Computed values

Calculations on Ti$_2$Rh$_3$GeSb$_3$ (P3m1, no. 156) with PBEsol yield a magnetic moment per atom of 0.00 μB/atom.

With r2SCAN, we obtain for BaPdO$_3$ (P6$_3$/mmc, no. 194) a magnetic moment per atom of 0.00 μB/atom.

Calculations on TlGaO3 (C2/m) with HSE06 yield a magnetic moment per atom of 0.00 μB/atom.

Calculations on GeSb$_3$Te$_6$ (R$\bar{3}$m, no. 166) with r2SCAN+rVV10 yield a magnetic moment per atom of 0.00 μB/atom.

With r2SCAN, we obtain for SnO(SO$_4$) (C2/c, no. 15) a magnetic moment per atom of 0.00 μB/atom.

Calculations on Sc$_3$Hf$_3$Pd$_2$Al$_4$ (F$\bar{4}$3m, no. 216) with r2SCAN yield a magnetic moment per atom of 0.32 μB/atom.

With r2SCAN, we obtain for inverse perovskite La$_3$InO a magnetic moment per atom of 0.00 μB/atom.

With r2SCAN, we obtain for HfZr2S (P42/n) a magnetic moment per atom of 0.00 μB/atom.

With r2SCAN, we obtain for Zr$_2$Fe$_3$Al (P6$_3$/mmc, no. 194) a magnetic moment per atom of 0.00 μB/atom.

Calculations on Cs$_3$HgCl$_5$ (I4/mcm, no. 140) with r2SCAN+rVV10 yield a magnetic moment per atom of 0.00 μB/atom.

Calculations on Zr$_9$C$_8$ (P$\bar{3}$1m, no. 162) with r2SCAN yield a magnetic moment per atom of 0.00 μB/atom.

With r2SCAN, we obtain for AlCrO$_3$ (R32, no. 155) a magnetic moment per atom of 0.00 μB/atom.